Simulation summary

r2SCAN+rVV10, without spin-orbit coupling, averaged at 300 K, over all directions run on Dy₆OsO₁₂ [R3̄] finished: ⟨mh*⟩ = 4.63 mₑ
r2SCAN+rVV10, without spin-orbit coupling, averaged at 300 K, over all directions run on RbAg₂VO₄ [I4̄2m] finished: ⟨mh*⟩ = 1.29 mₑ
r2SCAN+rVV10, without spin-orbit coupling, averaged at 300 K, over all directions run on MgBe4Se2S3 [Imm2] finished: ⟨mh*⟩ = 0.52 mₑ
r2SCAN+rVV10, averaged at 300 K run on Mg₅O₄(OH)F [P3̄m1] finished: ⟨mh*⟩ = 3.73 mₑ
r2SCAN, without spin-orbit coupling, averaged at 300 K, over all directions run on YAgGe₂Se₄ [Fmm2] finished: ⟨mh*⟩ = 0.52 mₑ
r2SCAN+rVV10, averaged at 300 K run on Ge₂SiO₆ [Pnma] finished: ⟨mh*⟩ = 3.20 mₑ
r2SCAN+rVV10, averaged at 300 K run on Mg₉Zn₂O₁₀(OH)F [P2₁/m] finished: ⟨mh*⟩ = 11.08 mₑ
r2SCAN, averaged at 300 K, over all directions run on CuMgBeAlS₄ [I4̄] finished: ⟨mh*⟩ = 3.82 mₑ
r2SCAN, without spin-orbit coupling, averaged at 300 K, over all directions run on BaGa₄O₇ [P6₃/m] finished: ⟨mh*⟩ = 2.57 mₑ
r2SCAN, averaged at 300 K, over all directions run on Li₂BeSiSe₄ [Pc] finished: ⟨mh*⟩ = 0.86 mₑ
r2SCAN, without spin-orbit coupling, averaged at 300 K, over all directions run on Cs₈Zn₁₁GeS₁₆ [P1] finished: ⟨mh*⟩ = 11.04 mₑ
r2SCAN+rVV10, averaged at 300 K run on InBrCl₂ [C2/m] finished: ⟨mh*⟩ = 1.84 mₑ
r2SCAN+rVV10, without spin-orbit coupling, averaged at 300 K, over all directions run on potassium tellurate(IV) (K₂TeO₃) [P3̄] finished: ⟨mh*⟩ = 2.87 mₑ
r2SCAN, averaged at 300 K, over all directions run on PbGd₁₅O₂₄ [R3̄] finished: ⟨mh*⟩ = 11.75 mₑ
a calculation of effective masses (r2SCAN on HSE06's structure, without spin-orbit coupling) run on PbMg₄Zn₁₄Sn₃Te₂O₃₂ [C2] finished: ⟨mh*⟩ = 5.68 mₑ, hole effective mass in the lightest direction = 3.64 mₑ, largest principal effective mass of holes = 9.19 mₑ, m*_DOS,h = 4.20 mₑ, VB1–VB2 splitting at the VBM = 0.08 eV, smallest energy separation to the next band among states near the valence band maximum = 0.00 eV
r2SCAN, averaged at 300 K, over all directions run on Sn₆SiO₈ [P6₃mc] finished: ⟨mh*⟩ = 3.91 mₑ
r2SCAN, averaged at 300 K, over all directions run on Li2ZnSiS4 [Pc] finished: ⟨mh*⟩ = 1.34 mₑ
a calculation of effective masses (r2SCAN on HSE06's structure, without spin-orbit coupling) run on Sr₃ONF [Pnma] finished: ⟨mh*⟩ = 7.82 mₑ, hole effective mass in the lightest direction = 2.85 mₑ, m*_DOS,h = 15.30 mₑ, VB1–VB2 splitting at the VBM = 0.00 eV, smallest energy separation to the next band among states near the valence band maximum = 0.00 eV, magnitude of the exchange splitting of the valence band edge = 0.00 eV
r2SCAN, averaged at 300 K, over all directions run on LiAlS2 [I-42d] finished: ⟨mh*⟩ = 1.75 mₑ
r2SCAN+rVV10, averaged at 300 K run on Tl₃In(SO₄)₄F₄ [P1̄] finished: ⟨mh*⟩ = 5.80 mₑ
r2SCAN, without spin-orbit coupling, averaged at 300 K, over all directions run on Ag31SbO16N16S8 [P1] finished: ⟨mh*⟩ = 4.78 mₑ
r2SCAN+rVV10, averaged at 300 K run on magnesium dicarbide (MgC₂) [P4₂/mnm] finished: ⟨mh*⟩ = 1.48 mₑ
r2SCAN+rVV10, averaged at 300 K run on GeSi₂O₆ [P4₂/mnm] finished: ⟨mh*⟩ = 1.32 mₑ
r2SCAN, averaged at 300 K, over all directions run on alpha-dimagnesium tricarbide finished: ⟨mh*⟩ = 1.24 mₑ